Simulation summary

formula & symmetry & system & method & result \\
\hline
zinc-blende InP & F4̄3m, #216 & face: (3 2 0) & a learned potential, on slabs that it relaxed and DFT didn't & weighted surface energy ⟨γ⟩ from the Wulff construction (slabs optimised with an ML potential, not with DFT) 0.89 J/m²; surface area share of the dominant form in the equilibrium morphology (slabs relaxed by ML potential, not DFT) 94 %; Wulff shape flatness (MLIP-relaxed slabs, no DFT relaxation) 1; elongation of the Wulff construction from slabs optimized with a machine learning interatomic potential but not with DFT 1; sphericity Ψ of the Wulff construction from slabs optimized with a machine-learned interatomic potential and not with DFT 0.92; area fraction of {320} facets in the Wulff shape (MLIP-relaxed slabs, no DFT relaxation) 0.00 % \\
Sc₃SiN₂ & P6₃/mmc, #194 & face: (0 0 1) & a learned potential, on slabs that it relaxed and DFT didn't & weighted surface energy ⟨γ⟩ from the Wulff construction (slabs optimised with an ML potential, not with DFT) 1.90 J/m²; surface area share of the dominant form in the equilibrium morphology (slabs relaxed by ML potential, not DFT) 53 %; Wulff shape flatness (MLIP-relaxed slabs, no DFT relaxation) 1; elongation of the Wulff construction from slabs optimized with a machine learning interatomic potential but not with DFT 1.5; sphericity Ψ of the Wulff construction from slabs optimized with a machine-learned interatomic potential and not with DFT 0.92; area fraction of {001} facets in the Wulff shape (MLIP-relaxed slabs, no DFT relaxation) 4 % \\